Task: estimate the HLE17 result for GaAlTe3 (space group Cc).
Answer: conduction-band effective mass 0.29 mₑ